Computed values

We ran r2SCAN meta-GGA on tetragonal Hf2AlNbN4 (I-4m2, No. 119) and found that its density of states within about 0.2 eV of the Fermi energy is 0.219 states/eV per atom. When tetragonal WGeSi (I4mm, No. 107) is calculated with MACE-MPA-0 (machine-learned potential), the minimum optical phonon frequency ω_min at the Γ point (imaginary modes negative) is 151.1 cm⁻¹. We ran DFT (PBEsol) on rhombohedral ScGaN2 (R-3m, No. 166) (under biaxial strain of +0.5% in the (0001) plane) and found that its compression modulus is 212 GPa. When Ti2CSn MAX phase (uniaxially strained by +1% along [0001]) is calculated with DFT (PBEsol), the ρ(300 K) is 14 micro-ohm cm. We ran DFT-LDA on B3 beryllium sulphide (uniaxially strained by +1% along [110]) and found that its calculated minimum direct band gap is 5.422 eV. When alpha-Ti (P63/mmc) (at 3 GPa) is calculated with PET-MAD-S 1.6 (machine-learned potential) (remark: without LO-TO splitting), the maximum zone-center phonon frequency (no LO-TO splitting) is 209 cm⁻¹. When defect chalcopyrite zinc thiogallate is calculated with HSE06@PBE, the calculated minimum direct band gap is 3.523 eV. When tetragonal Ga2BAs2Sb (I-4m2, No. 119) is calculated with DFT (PBEsol), the G_VRH is 42.32 GPa, the Hill Young's modulus EH is 107.0 GPa, the elastic stiffness c11 is 130.7 GPa, the elastic stiffness c12 is 41.06 GPa, the elastic stiffness c13 is 52.41 GPa and the elastic stiffness c33 is 128.3 GPa. When In3BN4 (R-3m) is calculated with GFN1-xTB (tight binding), the volume is 12 A^3/atom. When IrCu (P4/mmm) is calculated with MACE-MPA-0 (machine-learned potential) (remark: without LO-TO splitting), the maximum zone-center phonon frequency (no LO-TO splitting) is 209 cm⁻¹. We ran MACE-MPA-0 (machine-learned potential) on hexagonal WMo3N4 (P-6m2, No. 187) and found that its elastic stiffness c44 is 195.0 GPa, its Hill-averaged Poisson ratio is 0.289, its longitudinal sound velocity vl (polycrystalline) is 8.026 km/s, its polycrystalline transverse sound velocity is 4.370 km/s and its Debye temperature ΘD from the average sound velocity is 675.0 K. We ran vdW-DF-cx on tetragonal TaTiW2 (P4/mmm, No. 123) and found that its volume is 16 A^3/atom.